Simulation summary

## bare C54-TiSi2(001) versus amorphous SiO2 with 4.1 OH per nm², initial uptake of tricarbonyl(trimethylenemethane)ruthenium after the inhibitor pyridine (100 Pa; a full layer wherever it stays), precursor at 10 Pa
transition-state theory on r2SCAN+rVV10 (no better than guessing on published processes) results
remark: this method missed its lab check on sticking probabilities; first steps on ideal surfaces, not a film's selectivity; one patch of a glass that a learned potential made; the limits are for a further step that takes 1 s or no time; the reference surface relaxed to a lower form; the slab has a lower form; this approach missed its lab check on selectivity; uptake on TiSi2(001) is rough
lower-bound estimate of the decadic logarithm of the uptake-rate ratio of TiSi2(001) to SiO2 at 250 °C: -16.6
lower-bound estimate of the decadic logarithm of the uptake-rate ratio of TiSi2(001) to SiO2 at 350 °C: -14.0
upper bound on log10(r_TiSi2(001)/r_SiO2) at 250 °C: -15.1
upper bound on log10(r_TiSi2(001)/r_SiO2) at 350 °C: -10.7